When aqueous-phase [Sn(C3H4N2)2(H2O)3]2+ (roughly square pyramidal, singlet, ligand bound by 2 ring N, protonated at ring N ×2; ligand, in any protonation state: pyrazole) is calculated with B3LYP-D4/C-PCM with no outer waters, the shortest bond length from Sn to the ligand's ring N is 2.330 Å, the longest bond length from Sn to the ligand's ring N is 2.341 Å, the shortest Sn–O(water) distance is 2.336 angstrom and the greatest tin–oxygen bond length to an aqua ligand is 2.850 angstrom.